ordered Ta₀.₁₈₇₅Nb₀.₈₁₂₅(031) surface (space group Amm2) / DFT-r2SCAN / surface energy 2.4 J/m²
Ti3AlC2 (space group P63/mmc), (20-21) surface / DFT-r2SCAN / surface energy 2.3 J/m²
Mn₄Al₁₁(103) surface (space group P1̄) / DFT-r2SCAN / surface energy 1.5 J/m²
NbNi3 (space group Pmmn), (102) surface, no spin / DFT-r2SCAN / surface energy 2.6 J/m²
ordered AcTe₀.₅Se₀.₅(101̄4) surface (space group R3̄m) / r2SCAN+rVV10 / surface energy 0.6 J/m²
Al₂TeS₂(114) surface (space group I4₁md) / DFT-r2SCAN (remark: may be polar) / surface energy 0.7 J/m²
Zr₁₃Zn₂(11̄0) surface (space group P1̄) / DFT-r2SCAN / surface energy 1.8 J/m²
Th₂Hg(112) surface (space group I4/mcm) / DFT-r2SCAN / surface energy 1.1 J/m²